Calculated properties

crystal  symmetry  system  functional  remark  result  experiment
the Σ5 (001) twist grain boundary in fcc Ag  -  -  r²SCAN + Landauer transport  this method missed its lab check  resistance-area product 0.195 fΩ m²; average probability of electron reflection 14.3 %; areal Landauer conductance 0.7333 ×10¹⁵ S/m²  -
clean Pd(111) surface after uptake of 7.6 Cl atoms/nm²  -  0.79 nm² slab cell  r²SCAN+rVV10  its electronic state is in doubt; r2SCAN+rVV10's magnetism here may be an artefact  n$_{bb}$,broken per simulation cell 0  -
an extra H atom in amorphous Cu60Zr40  -  in one cell, at the highest saddle of the easiest endless path, with nearby atoms Cu 1.62, Zr 1.97, Zr 1.98, Zr 2.46 Å away  DFT (r2SCAN)  a learned potential made the glass  imaginary mode frequency of H, lowest of three, host atoms frozen 671 cm^-1; H local vibrational mode (LVM) frequency (middle of three, fixed host) 1375 cm^-1; ν$_{max}$ of the three H modes (host fixed) 1586 cm^-1  -
corundum (Al$_2$O$_3$)  -  Ca replacing Al (Ca$_{\mathrm{Al}}$), charge 0, spin 1/2, about C1 symmetry, nucleus: O with 4 Al at 1.87 to 2.15 Å and 1 O at 2.12 Å, 2.12 Å from the atom with the most spin  r²SCAN on HSE06 geometries  -  nuclear quadrupole coupling constant of ¹⁷O -6.73 MHz; integrated spin magnetization in the atom's Voronoi volume 0.411 electrons  -
TaC  Fm-3m  Re on Ta's site, rich limits set by the pure elements or spontaneous vacancies, ignoring other compounds  DFT (r2SCAN)  not checked against measurements  heat of solution of bulk rhenium at the Ta-rich limit 2.09 eV; heat of solution of bulk rhenium at the C-rich limit 1.46 eV  -
WCl$_5$ on clean GaAs(110)  -  non-dissociative adsorption, θ = 0.74 nm⁻²  r²SCAN+rVV10  this method missed its lab check  adsorption energy E$_{ads}$ (negative = exothermic) -1.75 eV  -
sphalerite ZnTe  -  Bi replacing Te (Bi$_{\mathrm{Te}}$), at the chemical-potential limit giving the lowest formation energy, Δμ(Bi) = 0 eV, Δμ(Te) = -1.07 eV (elemental references)  r²SCAN+rVV10 with HSE06 band edges  the defect may not keep this charge in a larger cell; not checked against measurements  E$_{form}$ at the VBM (q = +2) 1.19 eV  -
single adatom of Zn at a step of type A (square microfacet) on Hf(0001)  -  -  r²SCAN+rVV10  this method missed its lab check on barriers; the program warned about an electronic state; the slab's magnetism may be an artefact  E$_a$ for step descent by hopping (initial state at the upper step edge) 0.630 eV; ΔE$_{ES}$ for the hopping mechanism, E$_{TS}$(descent) − E$_{TS}$(terrace) 0.566 eV  -
amorphous In-Ga-Zn oxide (In:Ga:Zn = 3:2:1)  -  O atom (of a hydroxyl; neighbours In at 2.20 Å (which has 6 O), In at 2.21 Å (5 O); H at 1.002 Å; 1.0 Å from the defect) at interstitial H (charge +1; as a hydroxyl; nearest metals In at 2.4 Å, In at 2.6 Å, Ga at 3.0 Å, In at 3.1 Å and In at 3.3 Å)  DFT (r2SCAN)  not checked against measurements; a learned potential made the glass; without the cell's charged background, about 0.2 eV higher per unit of positive charge; with the core hole its sign may differ  initial-state O 1s binding energy relative to the average for oxygen in the defect-free film 0.50 eV; O 1s binding energy shift in the initial-state approximation, relative to the same atom without the defect 0.45 eV  -
Si(100)-(2×1) with the dangling bond of every dimer atom saturated by one Cl  -  surface Si atom (bonded to 3 Si, and to C of the adsorbate; 1.9 Å below the adsorbate-free surface's top heavy atom) beside reacted Hf(MeCp)2Me(OMe) (split into C13H17ClHfO (with Cl from the slab, with no bond to the surface) and CH3 (on Si)), at a coverage of 0.42/nm²  r²SCAN+rVV10  other products may be lower  smallest bond length d(Si–Si) 2.36 angstrom; longest Si–Si bond 2.41 angstrom; r(Si_surf–C_ads) 1.87 angstrom  -
amorphous InGaZnO4 of low density (5.53 g/cm³)  -  Ga atom (bonded to 4 O; 3.66 Å from the defect) (the lower in shift of 2 such) at an O vacancy with one H 4.3 Å away (charge +1; as H on metal; the missing O was bonded to 3 Ga and 1 Zn; the metals nearest to the vacant site are Ga at 2.1 Å, Zn at 2.2 Å, Ga at 2.4 Å, Ga at 2.5 Å and Ga at 3.1 Å)  DFT (r2SCAN)  not checked against measurements; a learned potential made the glass; the structure isn't a minimum in HSE06; without the cell's charged background, about 0.2 eV higher per unit of positive charge; with the core hole its sign may differ  initial-state Ga 1s binding energy relative to the average for gallium in the defect-free film -0.14 eV; Ga 1s binding energy shift in the initial-state approximation, relative to the same atom without the defect 0.02 eV  -
a shorted capacitor of polar (Pca21) Hf0.5Zr0.5O2 (001) between O-ended RuO2(100) electrodes  -  8 cation planes thick, ordered alloy, rutile RuO2 strained to fit the film, abrupt single-domain model, polarization counted from cubic fluorite, with 1/2 N added for each outermost cation at its top interface, polarized away from the top interface, planes counted from the interface that the polarization points away from  r²SCAN+rVV10  not checked against measurements  Bader charge averaged over the cations in cation plane 1 2.63 e; Bader charge averaged over the cations in cation plane 2 2.68 e; Bader charge averaged over the cations in cation plane 3 2.67 e; Bader charge averaged over the cations in cation plane 4 2.67 e; Bader charge averaged over the cations in cation plane 5 2.67 e; Bader charge averaged over the cations in cation plane 6 2.67 e  -
CoSi$_2$  Fm$\bar{3}$m  -  DFT (r2SCAN)  -  cell parameter a 5.314 angstrom  a = 5.356 Å (CaF2 structure, 298 K)
uncovered (0001) face of ruthenium  -  band of the rock of CH3 bonded to C (mixed with the twist of CH2 bonded to C and Zn; wag of CH2 bonded to C and Zn; the 4th highest in wavenumber of 4 such; 2 modes per cell) at the reacting site before the step ZnEt* → Zn* + Et* (earlier: ZnEt2 dissociates at its bond to Et), 1.0 nm² per periodic cell  r²SCAN+rVV10  not checked against measurements  infrared intensity per cell for polarization perpendicular to the surface 0.6 km/mol  -
interstitially incorporated Ir in amorphous SnO$_2$  -  E$_F$ = E$_{CBM}$ − E$_g$/2  r²SCAN+rVV10 on r²SCAN geometries  not checked against measurements; a learned potential made the glass; no lower charge was tried; the cell was lower at charge 0, +1, +2 and +3, which isn't counted; charge or spin leaves the guest in some cells  stable charge state q -1 e  -
o-HfO$_2$  Pca2$_1$  Sr–vacancy defect pair (Sr$_{\mathrm{Hf}}$–V$_{\mathrm{O}}$), net charge +1, electron spin 1/2, host O site with 3 bonds to Hf averaging 2.10 Å, symmetry close to C1  PBEsol on HSE06 geometries  this charge is never the stable one; the electron may be partly the host's own  total hafnium spin population -0.02 electrons; total oxygen spin population 1.01 electrons; total strontium spin population 0.01 electrons  -
a bilayer of ZrSSe (S-Zr-Se from the bottom) on SnSe2 sliding from AbC AbC to AbC BcA stacking  -  sites lettered from the bottom, anions in capitals, strained to a common lattice  optB86b-vdW  not checked against measurements  lattice constant a 3.766 angstrom; change in the potential step ΔV = V(vacuum above) − V(vacuum below) 23.6 mV; 2D ferroelectric polarization (half the magnitude of the out-of-plane dipole change per area on switching) 0.104 pC/m  -
hydroxylated anatase TiO$_2$(001) surface (4.7 terminal OH/nm²)  -  surface O atom (bonded to O and 3 Ti; 2.0 Å below the adsorbate-free surface's top heavy atom) beside reacted XeF2 (split into Xe (with no bond to the surface) and 2 × F (on Ti)), at a coverage of 0.78/nm²  r²SCAN on r²SCAN+rVV10 geometries  the real surface's full reconstruction is left out; other products may be lower  O Bader charge (ground state) -0.69 e; Bader charge of O with the core hole (hole charge included) -0.43 e  -
ordered Hf$_{0.5}$Zr$_{0.5}$O$_2$  Pc  Ta replacing Hf (Ta$_{\mathrm{Hf}}$), total spin moment of 0 μB in the +1 charge state and 1 μB in the 0 charge state  DD-r²SCAN  -  offset ΔQ of the potential energy curve minima for charge states +1 and 0 1.58 amu^½ Å; maximum ionic displacement between the +1 and 0 charge states 0.11 angstrom  -
corundum-type Ga$_2$O$_3$  -  Re replacing Ga (Re$_{\mathrm{Ga}}$)  r²SCAN with HSE06 band edges  -  zero-phonon line for electron capture in charge state +2 2.35 eV; reorganization energy for electron capture by the q = +2 defect 0.89 eV; mean phonon energy of the q → q − 1 electron-capture transition with q = +2 78 meV; lower-bound Huang-Rhys factor for capture of an electron by the defect with charge +2 11.4; classical electron capture barrier for charge state +2 0.59 eV; full width at half maximum of the emission band at 300 K for electron capture at charge +2 0.65 eV  -
zinc-blende Si$_{0.5}$Ge$_{0.5}$  F$\bar{4}$3m  Y replacing Si (Y$_{\mathrm{Si}}$), an ordered alloy, charge 0, spin 1/2, about Cs symmetry, nucleus: Ge with 3 Si at 2.37 to 2.39 Å and 1 Y at 2.82 Å, part of the defect and with the most spin  hybrid DFT (HSE06)  sensitive to the k-mesh; rough, as it's sensitive to the k-mesh; the isotropic part lacks core polarization  principal HFCC A(⁷³Ge), smallest in magnitude -98.5 MHz; intermediate-magnitude principal value of the ⁷³Ge hyperfine tensor -98.5 MHz; largest-magnitude principal value of the ⁷³Ge hyperfine tensor -158 MHz  -
O_i near the a-HfO$_2$/a-InGa$_3$Zn$_2$O$_8$ interface  -  at a depth of 3.1 Å in amorphous HfO$_2$ from interface 1, bonded to 1 Hf + 2 O for q = +2 and to 4 Hf for q = -2  DFT (r2SCAN)  one site in one model; a metastable level in HSE06; the glass itself may hold the carrier; includes a wider rearrangement of the stack; the defect moves or rebonds away from this site; not converged with the cell's size; its depth differs with its charge; the same calculation in HSE06 missed its lab check  trap energy E$_T$ − E$_V$ for the 0/-1 transition, with respect to the a-InGa$_3$Zn$_2$O$_8$ valence band 1.27 eV; trap energy E$_T$ − E$_V$ for the -1/-2 transition, with respect to the a-InGa$_3$Zn$_2$O$_8$ valence band 1.15 eV  -
indium gallium oxide (amorphous, 1 In per 2 Ga)  -  O atom (bonded to 1 In and 2 Ga; 3.34 Å from the defect) at an O vacancy holding one H (charge +1; as H on metal; the missing O was bonded to 1 In and 2 Ga; nearest metals Ga at 1.9 Å, In at 2.3 Å, Ga at 2.5 Å, Ga at 2.8 Å and Ga at 3.5 Å)  HSE06 on r²SCAN geometries  such values missed their lab check; a learned potential made the glass; the sign means little, as η is near 1  ¹⁷O quadrupolar coupling constant C_Q 5.43 MHz  -
BN  F$\bar{4}$3m  S–vacancy defect pair (S$_{\mathrm{N}}$–V$_{\mathrm{B}}$), q = -2  DFT (r2SCAN)  such values missed their lab check  average change in nitrogen 1s binding energy from its perfect-crystal value for 3 atoms 2.0 Å from the defect center (initial-state approximation) -3.63 eV  -